formula, symmetry, system, theory, "shortest B–Y separation, defect charge -3 [Å]", off-center displacement of B (charge state -3) [Å]
cubic Y2O3, "Ia-3, #206", B atom occupying an O lattice site (B(O)), HSE, 2.28, 0.41